Computed values

rev-vdW-DF2 gives the reaction Ti(NH3)F4* → TiF4* + NH3* on N/Ti-terminated TiN(100) (remark: this method missed its lab check) an activation energy from the adsorbed reactant of 1.21 eV.

RPBE//rev-vdW-DF2 gives the reaction Ir(CF3C(O)CC(CF3)O)* → Ir* + CF3C(O)CC(CF3)O* on Ir(111) an activation energy from the adsorbed reactant of 0.87 eV.

r2SCAN+rVV10//rev-vdW-DF2 gives splitting of Rh(CH2CHCH2)(CO)2* into Rh(CO)2* + CH2CHCH2* on the mixed aluminum/rhodium-terminated RhAl(110) surface (remark: the same calculation in rev-vdW-DF2 missed its lab check) an activation energy from the adsorbed reactant of 0.51 eV and an energy of the activated complex relative to the reactant in the gas phase of -2.82 eV.

RPBE//rev-vdW-DF2 predicts that the reaction AlCpCl2* → AlCl2* + (Cp)* on Al-terminated Al3Ta(110) (remark: the saddle has no imaginary mode on a rigid slab) has an activation energy from the adsorbed reactant of 0.60 eV and an energy of the activated complex relative to the reactant in the gas phase of -0.54 eV.

r2SCAN+rVV10//rev-vdW-DF2 predicts that *COOH → *COH + *O over Ru(10-15) (remark: the same calculation in rev-vdW-DF2 missed its lab check) has an activation energy from the adsorbed reactant of 1.00 eV.

r2SCAN+rVV10//rev-vdW-DF2 gives the reaction CH3CHCHC(CH3)O* → CH3CCHC(CH3)O* + H* on Mo(110) (remark: the same calculation in rev-vdW-DF2 missed its lab check) an activation energy from the adsorbed reactant of 0.34 eV and an energy of the activated complex relative to the reactant in the gas phase of -3.08 eV.

r2SCAN+rVV10//rev-vdW-DF2 gives the reaction Mo(NH2)Cl5* → Mo(NH2)Cl4* + Cl* on Mo/N-terminated β-Mo2N(001) (remark: the same calculation in rev-vdW-DF2 missed its lab check; may include the slab's own magnetism) an activation energy from the adsorbed reactant of 0.25 eV.

optB88-vdW//rev-vdW-DF2 gives *CH3C(CH2)OH → *CH2C(CH2)OH + *H over Ni(111) (remark: the same calculation in rev-vdW-DF2 missed its lab check) an activation energy from the adsorbed reactant of 0.78 eV and an energy of the activated complex relative to the reactant in the gas phase of -0.28 eV.

RPBE//rev-vdW-DF2 predicts that the reaction AlH3* → AlH2* + H* on W(110) has an activation energy from the adsorbed reactant of 0.04 eV and an energy of the activated complex relative to the reactant in the gas phase of -3.01 eV.

rev-vdW-DF2 gives TiBr3* dissociation to TiBr2* + Br* on the (110) face of the γ phase of TiAl, Al-terminated (remark: this method missed its lab check) an activation energy from the adsorbed reactant of 0.35 eV.

RPBE//rev-vdW-DF2 gives *Al(CH3)2F → *Al(CH3)2 + *F on the Al/Ir-terminated IrAl(110) facet an activation energy from the adsorbed reactant of 1.23 eV and an energy of the activated complex relative to the reactant in the gas phase of 0.14 eV.

r2SCAN+rVV10//rev-vdW-DF2 predicts that the reaction Mo((CH3)3CN)2(N(CH3)2)2* → Mo((CH3)3CN)2(CH3NCH2)(N(CH3)2)* + H* on Si-terminated tetragonal MoSi2(112) (remark: the same calculation in rev-vdW-DF2 missed its lab check; the surface itself rearranges; the barrier may be far too high, as the path may not begin at the reactant's lowest pose) has an activation energy from the adsorbed reactant of 1.47 eV and an energy of the activated complex relative to the reactant in the gas phase of -1.99 eV.

RPBE//rev-vdW-DF2 predicts that the reaction RhCp(CO)2* → RhCp(CO)* + CO* on Rh(111) precovered with 5.1 H per nm² (1.57 nm² cell) has an activation energy from the adsorbed reactant of 0.07 eV, an energy of the activated complex relative to the reactant in the gas phase of -1.25 eV and a ΔE_TS relative to the clean surface (gas-phase reference for both) of 0.13 eV.

optB88-vdW//rev-vdW-DF2 gives the dissociation of adsorbed CpH into adsorbed Cp and H on the Si-terminated CoSi2(111) surface (remark: the same calculation in rev-vdW-DF2 missed its lab check) an activation energy from the adsorbed reactant of 0.92 eV and an energy of the activated complex relative to the reactant in the gas phase of -0.03 eV.

r2SCAN+rVV10//rev-vdW-DF2 gives TiI2* → TiI* + I* on C49 TiSi2(021) (Si-terminated, a < c < b setting) (remark: the same calculation in rev-vdW-DF2 missed its lab check) an activation energy from the adsorbed reactant of 0.45 eV.

optB88-vdW//rev-vdW-DF2 gives *BHCl → *BH + *Cl over Co(0001) (remark: the same calculation in rev-vdW-DF2 missed its lab check) an activation energy from the adsorbed reactant of 0.43 eV.